DFT results

Formula & Case & Theory & Remark & Result \\
\hline
amorphous InGaZnO$_{4}$ (a-InGaZnO$_{4}$) & Ga atom (with a share of the trapped electrons; neighbours O at 1.90, 1.95 and 2.03 Å; nearest metal Zn at 2.57 Å; 1.79 Å from the defect) at an O vacancy holding one H (charge -1; as H on metal; the missing O was bonded to 2 Ga and 1 Zn; nearest metals Zn at 1.6 Å, Ga at 1.8 Å, Ga at 1.9 Å, Zn at 3.2 Å and In at 3.3 Å) & HSE06 on r²SCAN geometries & such values missed their lab check; a learned potential made the glass; it may ionize in a larger cell; metals trap two of the electrons, and in HSE06 such forms are almost never as stable as charge +1 & NQCC C_Q for Ga-71 -28.6 MHz; quadrupolar asymmetry 0.52 \\
amorphous Ga2O3 & Ga atom (bonded to 5 O; 3.71 Å from the defect) at interstitial H (charge -1; as H on metal; nearest metals Ga at 1.6 Å, Ga at 2.8 Å, Ga at 2.9 Å, Ga at 3.0 Å and Ga at 3.2 Å) & LAK on r²SCAN geometries & such values missed their lab check; a learned potential made the glass; usually not the lowest form at this charge; the sign means little, as η is near 1 & NQCC C_Q for Ga-71 19.7 MHz \\